When C on S's site next to Re on Mo's site in 2H-MoS2 (P63/mmc) (2H polytype, at the measured lattice, charge +1, Cs symmetry) is calculated with HSE, the C-Re bond distance at the defect site is 2.000 Å.
When complex of one oxygen vacancy and 2 fluorine atoms near the a-La<sub>2</sub>O<sub>3</sub>/a-HfO<sub>2</sub> interface (z = 0.5 Å into amorphous HfO<sub>2</sub>, with z = 0 at interface 1) is calculated with HSE (remark: one site in one model; its depth differs with its charge; this method missed its lab check), the isotropic O-17 hyperfine coupling constant of the atom with the largest spin density, charge state +1 is -64.2 MHz.
We ran rev-vdW-DF2 on the band of the rock of CH3 bonded to N (the 3rd highest in wavenumber of 3 such; one mode per cell) at the reacting site before the step SiMe3* → SiMe2* + Me* (earlier: SiMe3(NMe2) dissociates at its bond to NMe2) on pristine Ir(111) slab (lateral cell size 1.0 nm²) (remark: not checked against measurements) and found that its IR band intensity per simulation cell (electric field along the surface normal) is 0.0 km/mol.
When migration of the H atom deeper into Mo at its (111) surface (15.5 hydrogen adatoms per square nanometer (8 per cell), all left on the surface but the most weakly bound, which moves from its best buried site no deeper than 2.15 Å to its best site 2.15 to 4.3 Å deep) is calculated with BEEF-vdW on rescaled rev-vdW-DF2 geometries (remark: not checked against measurements; the saddle leads to a state with another adatom moved), the ZPE-uncorrected overall barrier is 0.30 eV.
When migration of the Ca interstitial in zircon (ZrSiO<sub>4</sub>) (path: the lowest for long-range travel along one line, charge +2) is calculated with r²SCAN (remark: not checked against measurements), the activation barrier for hopping is 0.07 eV, the migration volume (positive if pressure raises the barrier) is -0.5 Å^3, the biaxial strain sensitivity of the activation energy for migration, (001) plane, tension positive is -5 meV/% and the strain sensitivity of the diffusion (migration) barrier, ∂E<sub>m</sub>/∂ε, uniaxial stress along [100], tension positive is -2 meV/%.
We ran rev-vdW-DF2 on the reaction Ni(CH2CHCH2)(Cp)* → Ni(Cp)* + CH2CHCH2* on Ni-terminated δ-Ni2Si(100) (axes b < a < c) (remark: this method missed its lab check; an adsorbate's ring lies on the surface, and has nearly left its metal; the saddle is mainly another motion than the bond's breaking) and found that its activation barrier relative to the adsorbed reactant is 0.18 eV.
We ran r2SCAN ΔSCF on r2SCAN+rVV10 geometries on a surface N atom (bonded to 4 Ta, and to Zr of the adsorbate; 0.2 Å above the adsorbate-free surface's top heavy atom) beside intact adsorbed Zr(NEtMe)4 on bare cubic TaN(100), distorted (coverage 0.65 per nm²) (remark: its lab check passed, but had no case like this; the thin slab distorts; the surface is metastable, as it has a lower form; the slab is probably too thin, so it may be 0.4 eV off) and found that its N 1s BE (vs. E<sub>F</sub>, one-point calibration to experiment) is 397.73 eV, its N 1s binding energy shift relative to the substrate peak is -0.69 eV, its initial-state contribution to the N 1s core-level shift relative to the substrate peak is -0.75 eV and its N 1s core-level shift from the substrate line (final-state part only) is 0.06 eV.
When C at the Cu(111)/W(110) coincidence interface (solute coverage 1 atom per 1.11 nm², 10:8 coincidence cell, 5.3° rotation, W strained -0.3% and -2.3%) is calculated with r²SCAN (remark: this method missed its lab check; an idealized interface, with no sites tried inside the W; the conductor would break within itself first), the change in ideal work of separation per segregant atom, Rice-Wang thermodynamic model, segregant on the W fracture surface (negative if embrittling) is -1.01 eV and the ΔW<sub>sep</sub> (solute on the W fracture surface) is -0.15 J/m².
We ran r²SCAN on an O atom (bonded to 2 Ga and 2 Zn; 3.35 Å from the defect) at an O vacancy holding one H (charge +1; as H on metal; the missing O was bonded to 2 Ga and 1 Zn; nearest metals Ga at 1.6 Å, Ga at 2.0 Å, Zn at 2.5 Å, Zn at 3.1 Å and Zn at 3.3 Å) in amorphous Ga-Zn-O with Ga:Zn = 1:1 (remark: not checked against measurements; a learned potential made the glass; without the cell's charged background, about 0.2 eV higher per unit of positive charge; with the core hole its sign may differ) and found that its initial-state O 1s binding energy relative to the average for oxygen in the defect-free film is -0.29 eV and its change in the atom's initial-state O 1s binding energy on introducing the defect is -0.09 eV.
When Mg on Hf's site next to Ti on Hf's site in monoclinic HfO2 (P21/c) (in its lowest form at each charge) is calculated with DD-r2SCAN (remark: the pair may not be bound; the supercell may bias an open shell's anisotropy; not checked against measurements), the P<sub>min</sub> (q = -3, E<sub>F</sub> at VBM), lowest principal value of the elastic dipole tensor P<sub>ij</sub> (P > 0 for expansion) is -5.7 eV, the middle of the three eigenvalues of the elastic dipole P, charge state q = -3, Fermi level pinned at the VBM, P > 0 for expansion is 0.8 eV and the largest elastic dipole eigenvalue at charge -3, Fermi energy at the valence-band maximum (positive if the lattice expands) is 11.2 eV.
When the reaction Ge-Se + H2O → Ge-OH + H-Se of one molecule with one Ge-Se bond in amorphous phase of GeSe (one representative reaction site, 2.37 Å bond, target Ge linked to 2 Se and 2 Ge, leaving-group Se linked to 2 Ge at 107° to that bond) is calculated with PBE0-D3(BJ) on r2SCAN+rVV10 geometries (remark: the same calculation in r2SCAN+rVV10 missed its lab check on reaction energies; a learned potential made the glass), the reaction energy ΔE referenced to the isolated molecule and the bare glass, negative if favorable is 1.03 eV.
We ran r2SCAN + T-matrix and Boltzmann transport on Sb-site O in AlSb (F-43m) (q = +1, O relaxed off-site, no electron–phonon scattering, defect density 1e20 cm⁻³) (remark: this method missed its lab check on dopants that give free carriers) and found that its κ<sub>L</sub> (300 K, defect mass perturbation only) is 32.3 W m-1 K-1.